First-principles data

1. Cl-for-OH exchanged GaN(10-10) at 6.1 per nm², with one OH on each top Ga and one H on each top N before the exchange, lateral cell area of 0.99 nm²: r²SCAN+rVV10 mean QTAIM (Bader) atomic charge of added Cl bonded to 1 Ga -0.61 e, mean bonded Cl-Ga interatomic distance, added Cl attached to 1 Ga 2.154 angstrom
2. the reaction Ti(CH3)Cl* → Ti(CH3)* + Cl* on Si/Ti-terminated Ti5Si3(0001): harmonic transition-state theory on optB88-vdW//rev-vdW-DF2 (remark: the same calculation in rev-vdW-DF2 missed its lab check on barriers; the program warned about an electronic state) 200 °C forward rate constant, log10(k/s⁻¹) 8.3, 300 °C forward rate constant, log10(k/s⁻¹) 9.0, 400 °C forward rate constant, log10(k/s⁻¹) 9.5, 300 °C reverse rate constant per site at unit coverages, log10(k/s⁻¹) 5.9
3. the gas-phase dissociative electron attachment e⁻ + GeMe3(OMe) → GeMe2(OMe) + CH3⁻: CCSD(T)//ωB97X-D3(BJ) (remark: not checked against measurements) 0 K thermochemical threshold energy 3.41 eV
4. N_O-H complex near the a-SiO2/a-InGaZnO4 interface, z = 6.3 Å into amorphous InGaZnO4, with z = 0 at interface 2: DFT-r2SCAN (remark: one site in one model; the glass itself may hold the carrier; an unsure charge correction; the same calculation in HSE06 missed its lab check) thermodynamic transition level ε(+2/0) relative to the valence band maximum of amorphous InGaZnO4 1.07 eV
5. bare a-InGaZnO4 surface, Hf atom (in C4H12HfN2; bonded to 2 N, and to 3 O of the surface) of the adsorbed product of the step Hf(NMe2)3* → Hf(NMe2)2* + NMe2* (earlier: Hf(NMe2)4 dissociates at its bond to NMe2), adsorption density 0.86 nm⁻²: r²SCAN ΔSCF on r²SCAN+rVV10 geometries (remark: not checked against measurements; one small patch, and a learned potential made the glass; the product may have lower forms; less sure for a transition metal in a compound) Hf 4f7/2 binding energy shift relative to Hf bonded to 4 N in gas-phase Hf(NMe2)4 1.03 eV, initial-state contribution to the Hf 4f7/2 core-level shift relative to Hf bonded to 4 N in gaseous Hf(NMe2)4 1.81 eV, final-state part of the Hf 4f7/2 CLS vs. Hf bonded to 4 N in gas-phase TDMAH -0.78 eV
6. otherwise hydrogen-covered germanium (001)-(2×1) surface, reaction Ga(C2H5)2* → GaH(C2H5)* + C2H4(g) (β-hydride elimination; the group's β H atom goes to the Ga atom that bore the alkyl) at the two atoms of one dimer (Ge-Ga(C2H5)2 and Ge-H), 2.56 nm² slab cell: r²SCAN+rVV10 H-Ga internuclear distance across the new bond in the optimized product structure 1.56 angstrom
7. α-cristobalite SiO2(101) surface with a single-silanol density of 4.9 nm⁻², reaction O-W(NtBu)2(NMe2)* + O3 → O-W(NtBu)2(NMeCH2-OOOH)* (oxidant's insertion; following O-H* + W(NtBu)2(NMe2)2 → O-W(NtBu)2(NMe2)* + HNMe2; the grafted W is bonded to one O of the surface), 1.63 nm² slab cell: transition-state theory on HSE06-D3(BJ)//r²SCAN+rVV10 (remark: not checked against measurements; a higher saddle may lie on the way; a lower path may exist; one determinant describes ozone poorly) log10 of the gas-surface reaction rate in s⁻¹ per free site at a reactant gas pressure of 1 Torr and 100 °C 2.2, log10 of the gas-surface reaction rate in s⁻¹ per free site at a reactant gas pressure of 1 Torr and 200 °C 2.1, log10 of the gas-surface reaction rate in s⁻¹ per free site at a reactant gas pressure of 1 Torr and 300 °C 2.0, log10 of the gas-surface reaction rate in s⁻¹ per free site at a reactant gas pressure of 1 Torr and 400 °C 2.0
8. a-GaZnO (Ga:Zn = 5:1), Zn atom (bonded to 4 O; 3.81 Å from the defect) at an O vacancy (charge +2; the missing O was bonded to 3 Ga; nearest metals Ga at 2.0 Å, Ga at 2.2 Å, Ga at 2.2 Å, Ga at 3.1 Å and Ga at 3.6 Å): DFT-r2SCAN (remark: such values missed their lab check; a learned potential made the glass) ⁶⁷Zn quadrupolar coupling constant C_Q 46.2 MHz, asymmetry ηQ of the quadrupole coupling tensor 0.34
9. amorphous Ga2O3, Ga atom (bonded to 5 O; 3.19 Å from the defect) at an O vacancy (charge 0; the missing O was bonded to 3 Ga; nearest metals Ga at 1.4 Å, Ga at 1.5 Å, Ga at 2.8 Å, Ga at 3.2 Å and Ga at 3.3 Å): DFT-r2SCAN (remark: not checked against measurements; a learned potential made the glass; with the core hole its sign may differ) initial-state Ga 1s core-level shift (CLS) from the mean Ga binding energy in the defect-free film 0.38 eV, initial-state ΔBE(Ga 1s) vs. the same atom without the defect 0.36 eV
10. gaseous OsCl3, name: osmium trichloride: binary-encounter-Bethe (BEB) theory on G0W0 levels//ωB97X-D3(BJ) (remark: not checked against measurements) total electron ionization cross section at 70 eV 16.0 Å², total electron ionization cross section at 100 eV 15.4 Å², total electron ionization cross section at 200 eV 12.0 Å², total electron ionization cross section at 500 eV 6.93 Å², total electron ionization cross section at 1000 eV 4.18 Å²
11. zirconium disilicide (space group Cmcm), Ti diffusing by the vacancy mechanism, substitutional on the Zr site, bound to V_Zr, lattice parameters c < a < b: RPBE on r²SCAN geometries (remark: the same calculation in r2SCAN missed its lab check) Q at fixed vacancy concentration 4.57 eV
12. CH2CH2CO adsorbed on Ir(100): rev-vdW-DF2 net adsorbate charge (Bader partitioning of the electron density) -0.31 e, work function change upon adsorption at one adsorbate per 1.19 nm² -0.50 eV, top harmonic vibrational frequency of the adsorbed species 3020 cm⁻¹
13. amorphous In-Ga-Zn oxide (In:Ga:Zn = 3:2:1), Zn atom (bonded to 4 O; to 5 O without the defect; 3.54 Å from the defect) at interstitial H (charge -1; as H on metal; nearest metals Zn at 1.6 Å, In at 1.9 Å, In at 2.8 Å, Ga at 3.1 Å and In at 3.4 Å): DFT-r2SCAN (remark: not checked against measurements; a learned potential made the glass; usually not the lowest form at this charge; includes a lasting rearrangement of the glass; without the cell's charged background, about 0.2 eV higher per unit of positive charge; with the core hole its sign may differ) initial-state Zn 1s core-level shift (CLS) from the mean Zn binding energy in the defect-free film -0.50 eV, initial-state ΔBE(Zn 1s) vs. the same atom without the defect -0.19 eV
14. amorphous Ga-Zn oxide (Ga:Zn = 1:1), O atom (bonded to 2 Ga and 1 Zn; 3.46 Å from the defect) at interstitial H (charge -1; as a hydroxyl; nearest metals Zn at 2.4 Å, Zn at 2.5 Å, Ga at 2.6 Å, Zn at 2.7 Å and Ga at 2.9 Å): DFT-r2SCAN (remark: not checked against measurements; a learned potential made the glass; metals trap two of the electrons; without the cell's charged background, about 0.2 eV higher per unit of positive charge; with the core hole its sign may differ) initial-state O 1s core-level shift (CLS) from the mean O binding energy in the defect-free film 0.64 eV, initial-state ΔBE(O 1s) vs. the same atom without the defect 0.16 eV
15. monoclinic zirconium oxide, complex of a vacancy on the O sublattice and Ti replacing Zr (VO–TiZr), charge -1, spin 1/2, on the O site with 3 Zr at a mean 2.09 Å, about C1 symmetry, nucleus: O with 2 Zr at 2.03 to 2.12 Å and 1 Ti at 2.04 Å, 2.04 Å from the atom with the most spin: DD-PBE0 on HSE06 geometries ¹⁷O isotropic hyperfine coupling constant 6.05 MHz, A_dip(¹⁷O) (A∥ = A_iso + 2A_dip) -1.22 MHz, spin density integrated over the atom's Voronoi cell 0.012 electrons
16. zinc(II) oxide, Pd replacing Zn (PdZn), +2 charge state, spin-1, near-C_3v symmetry: PBEsol on HSE06 geometries total net spin on oxygen atoms 1.04 electrons, total net spin on palladium atoms 0.81 electrons, total net spin on zinc atoms 0.14 electrons